Computed values

| Crystal | Symmetry | System | Method | Result |
|---|---|---|---|---|
| GeRuSi | Pnma, #62 | - | PBEsol+DMFT | maximum PM-phase persistent d-shell moment 0.022 μB; maximum instantaneous local moment of a d shell 1.433 μB; QP mass enhancement 1.055 |
| Rh4NiCu5 | P3m1, #156 | - | PBEsol+DMFT | maximum PM-phase persistent d-shell moment 0.332 μB; maximum instantaneous local moment of a d shell 1.285 μB; QP mass enhancement 1.449 |
| D022 niobium trialuminide | - | applied [100]–[001] shear of +2.25% | PBEsol+DMFT | maximum PM-phase persistent d-shell moment 0.058 μB; maximum instantaneous local moment of a d shell 1.699 μB; QP mass enhancement 1.084 |
| SrNiCuZn | R3m, #160 | - | PBEsol+DMFT | maximum PM-phase persistent d-shell moment 0.051 μB; maximum instantaneous local moment of a d shell 0.877 μB; QP mass enhancement 1.133 |
| titanium(IV) telluride | P63mc, #186 | - | PBEsol+DMFT | maximum PM-phase persistent d-shell moment 0.108 μB; maximum instantaneous local moment of a d shell 1.538 μB; QP mass enhancement 1.158 |
| Mn2Cr3AlS8 | R-3m | - | PBEsol+DMFT | maximum PM-phase persistent d-shell moment 4.720 μB; maximum instantaneous local moment of a d shell 4.751 μB |
| CaMoF6 | Fm-3m, #225 | - | PBEsol+DMFT | maximum PM-phase persistent d-shell moment 1.860 μB; maximum instantaneous local moment of a d shell 2.083 μB |
| LaCoGe | P4/nmm, #129 | -2.25% (001) biaxial strain, out-of-plane dimension fixed | PBEsol+DMFT | maximum PM-phase persistent d-shell moment 0.334 μB; maximum instantaneous local moment of a d shell 1.443 μB; QP mass enhancement 1.560 |
| Ag4Co | Ibam | +1.5% uniaxial strain along [100] | PBEsol+DMFT | maximum PM-phase persistent d-shell moment 1.407 μB; maximum instantaneous local moment of a d shell 1.742 μB; QP mass enhancement 5.041 |
| TiMn2Te6 | C2/m, #12 | - | PBEsol+DMFT | maximum PM-phase persistent d-shell moment 2.899 μB; maximum instantaneous local moment of a d shell 3.177 μB |
| Fe3Co3Mn2 | Fmmm, #69 | - | PBEsol+DMFT | maximum PM-phase persistent d-shell moment 1.430 μB; maximum instantaneous local moment of a d shell 2.466 μB; QP mass enhancement 2.390 |
| Ca2RuBiO6 | C2/m, #12 | - | PBEsol+DMFT | maximum PM-phase persistent d-shell moment 2.439 μB; maximum instantaneous local moment of a d shell 2.738 μB |